First-principles data

LuAuO2 (space group R-3m, no. 166) by HSE06 hybrid DFT => ε_∞ 4.92, lowest zone-center optical phonon frequency 83 cm⁻¹, wavenumber of the highest vibrational mode at the Brillouin zone center with TO–LO splitting 677 cm⁻¹
LiBaCoH6 (space group Cm, no. 8) by r2SCAN meta-GGA => ε_∞ 3.58, lowest zone-center optical phonon frequency 146 cm⁻¹, wavenumber of the highest vibrational mode at the Brillouin zone center with TO–LO splitting 1839 cm⁻¹
Ba2HgO3 (space group R-3m, no. 166) by r2SCAN meta-GGA => ε_∞ 3.72
bismuth tellurochloride (space group Pnma, no. 62) by r2SCAN meta-GGA => ε_∞ 9.80
Li4WO5 (space group I4, no. 79) by HSE06 hybrid DFT => ε_∞ 3.64, lowest zone-center optical phonon frequency 155 cm⁻¹, wavenumber of the highest vibrational mode at the Brillouin zone center with TO–LO splitting 884 cm⁻¹
wolframite indium niobate by r2SCAN meta-GGA => ε_∞ 4.84, lowest zone-center optical phonon frequency 119 cm⁻¹, wavenumber of the highest vibrational mode at the Brillouin zone center with TO–LO splitting 823 cm⁻¹, average frequency of the IR-active modes 234 cm⁻¹
Rb4CaSb2 (space group R-3m, no. 166) by r2SCAN meta-GGA => ε_∞ 6.46
Ba2BiScO6 (space group Fm-3m, no. 225) by r2SCAN meta-GGA => ε_∞ 4.64, lowest zone-center optical phonon frequency 35 cm⁻¹, wavenumber of the highest vibrational mode at the Brillouin zone center with TO–LO splitting 713 cm⁻¹, average frequency of the IR-active modes 149 cm⁻¹
Cs2TlInF6 (space group Fm-3m, no. 225) by r2SCAN meta-GGA => ε_∞ 2.52, lowest zone-center optical phonon frequency -47 cm⁻¹, wavenumber of the highest vibrational mode at the Brillouin zone center with TO–LO splitting 498 cm⁻¹
zinc blende lithium fluoride by r2SCAN meta-GGA => ε_∞ 1.84; vs experimental value: LiF (Fm-3m): electronic permittivity = 1.9 (from n squared)
LiBiS2 (space group Fd-3m, no. 227) by r2SCAN meta-GGA => ε_∞ 8.54, lowest zone-center optical phonon frequency 40 cm⁻¹, wavenumber of the highest vibrational mode at the Brillouin zone center with TO–LO splitting 306 cm⁻¹, average frequency of the IR-active modes 66 cm⁻¹
Rb4Ta3SbO12 (space group Pm, no. 6) by r2SCAN meta-GGA => ε_∞ 4.69, lowest zone-center optical phonon frequency 75 cm⁻¹, wavenumber of the highest vibrational mode at the Brillouin zone center with TO–LO splitting 875 cm⁻¹, average frequency of the IR-active modes 111 cm⁻¹
Bi2ScAlO6 (space group R3, no. 146) by r2SCAN meta-GGA => ε_∞ 5.50, lowest zone-center optical phonon frequency 75 cm⁻¹, wavenumber of the highest vibrational mode at the Brillouin zone center with TO–LO splitting 714 cm⁻¹, average frequency of the IR-active modes 121 cm⁻¹
RaHfS3 (space group P6_3/mmc, no. 194) by r2SCAN meta-GGA => ε_∞ 7.27
Tc5ZnGa3Si6 (space group P-1, no. 2) by r2SCAN meta-GGA => ε_∞ 20.09, lowest zone-center optical phonon frequency 116 cm⁻¹, wavenumber of the highest vibrational mode at the Brillouin zone center with TO–LO splitting 479 cm⁻¹
BaIn2Te4 (space group Cccm, no. 66) by r2SCAN meta-GGA => ε_∞ 7.47
marcasite iron disulfide (space group Pnnm, no. 58) by r2SCAN meta-GGA => ε_∞ 15.28, frequency of the lowest-lying optical mode 212 cm⁻¹, wavenumber of the highest vibrational mode at the Brillouin zone center with TO–LO splitting 458 cm⁻¹, largest principal refractive index 4.07, mean Born dynamical charge on Fe -3.45 e; vs experimental value: FeS2 (Pa-3): electronic permittivity = 21.32 (infrared reflectivity oscillator fit)
LuPaO4 (space group P4/mmm, no. 123) by r2SCAN meta-GGA => ε_∞ 5.08, lowest zone-center optical phonon frequency 113 cm⁻¹, wavenumber of the highest vibrational mode at the Brillouin zone center with TO–LO splitting 638 cm⁻¹, average frequency of the IR-active modes 260 cm⁻¹
Nd2UO6 (space group P-3m1, no. 164) by r2SCAN meta-GGA => ε_∞ 5.47, lowest zone-center optical phonon frequency 88 cm⁻¹, wavenumber of the highest vibrational mode at the Brillouin zone center with TO–LO splitting 765 cm⁻¹, average frequency of the IR-active modes 238 cm⁻¹
RbTa(AsO4)2 (space group P-3m1, no. 164) by HSE06 hybrid DFT => ε_∞ 2.68, lowest zone-center optical phonon frequency -82 cm⁻¹, wavenumber of the highest vibrational mode at the Brillouin zone center with TO–LO splitting 1089 cm⁻¹
Cs5KAs2 (space group P4/mmm) by r2SCAN meta-GGA => ε_∞ 6.76
NaHfF5 (space group R-3, no. 148) by r2SCAN meta-GGA => ε_∞ 2.25, lowest zone-center optical phonon frequency 91 cm⁻¹, wavenumber of the highest vibrational mode at the Brillouin zone center with TO–LO splitting 616 cm⁻¹
zirconium(IV) nitride (space group R-3m, no. 166) by r2SCAN meta-GGA => ε_∞ 9.73
NaBCl4 (space group I-42m) by r2SCAN meta-GGA => ε_∞ 2.54, frequency of the lowest-lying optical mode 54 cm⁻¹, wavenumber of the highest vibrational mode at the Brillouin zone center with TO–LO splitting 712 cm⁻¹, ν(Na) for oscillation in unison with its own images 105 cm⁻¹